Calculated properties

silicon carbide (space group P63mc, hexagonal), Si-site Be at the Si-core 90° partial (Shockley type, basal plane), 4H polytype, Burgers vector 1/3⟨1-100⟩, line along ⟨11-20⟩, glide plane (0001), core structure: glide set, with the double-period reconstruction, one defect per 12.3 Å of line | DFT-r2SCAN (remark: this method missed its lab check in Si) | defect–dislocation interaction energy at EF = Eg/2 above the VBM, attraction counted as positive, charge 0 at the core and -2 in bulk: 1.86 eV | defect–dislocation interaction energy at defect charge q = 0, with attraction counted as positive: 3.52 eV | defect–dislocation interaction energy at defect charge q = -1, with attraction counted as positive: 1.82 eV | defect–dislocation interaction energy at defect charge q = -2, with attraction counted as positive: 0.29 eV
indium phosphide (space group F-43m, cubic), Ge on In's site at the P core of the perfect 60° dislocation, Burgers vector 1/2⟨110⟩, line along ⟨110⟩, glide plane (111), core structure: glide set, with a 5/7 ring and a single period, one defect per 16.7 Å of line | HSE06 on r2SCAN geometries (remark: the same calculation in r2SCAN missed its lab check in Si; includes the potential of a charged line, which depends on the cell) | defect–dislocation binding energy at EF = EV + 0.81 eV, positive for attraction: 0.75 eV | defect–dislocation binding energy at EF = EV + 1.2 eV, positive for attraction: 0.75 eV
gallium arsenide (space group F-43m, cubic), N substituting for As at the As core of a 30° Shockley partial, Burgers vector 1/6⟨112⟩, line along ⟨110⟩, glide plane (111), core structure: glide set, with its core atoms paired along the line, one defect per 16.0 Å of line | HSE06 on r2SCAN geometries (remark: the same calculation in r2SCAN missed its lab check in Si; includes the potential of a charged line, which depends on the cell) | defect–dislocation interaction energy at EF = Eg/2 above the VBM, attraction counted as positive, charge -2 at the core and 0 in bulk: 0.65 eV
silicon (space group Fd-3m, cubic), interstitial O at the Frank partial of vacancy type, Burgers vector 1/3⟨111⟩, line along ⟨110⟩, fault plane (111), core structure: 5/7 ring, with every atom fourfold, one defect per 15.4 Å of line | HSE06 on r2SCAN geometries (remark: the same calculation in r2SCAN missed its lab check) | defect–dislocation binding energy at EF = EV + 0.17 eV, positive for attraction: 1.43 eV | defect–dislocation binding energy at EF = EV + 0.92 eV, positive for attraction: 1.43 eV
gallium phosphide (space group F-43m, cubic), sulfur replacing phosphorus at the gallium core of the Lomer edge dislocation, Burgers vector 1/2⟨110⟩, line along ⟨110⟩, glide plane (001), core structure: 5/7 ring, one defect per 15.4 Å of line | DFT-r2SCAN (remark: this method missed its lab check in Si; includes the potential of a charged line, which depends on the cell; the crystal between the cell's cores is strongly sheared) | defect–dislocation binding energy at EF = EV + 0.34 eV, positive for attraction: 0.98 eV | defect–dislocation binding energy at EF = EV + 1.14 eV, positive for attraction: 0.98 eV
germanium (space group Fd-3m, cubic), Ge-site Ag impurity at the 30-degree Shockley partial dislocation, Burgers vector 1/6⟨112⟩, line along ⟨110⟩, glide plane (111), core structure: glide set, with its core atoms paired along the line, one defect per 16.1 Å of line | DFT-r2SCAN (remark: this method missed its lab check in Si) | defect–dislocation binding energy at EF = EV + 0.09 eV, positive for attraction: 1.26 eV | defect–dislocation binding energy at EF = EV + 0.23 eV, positive for attraction: 1.30 eV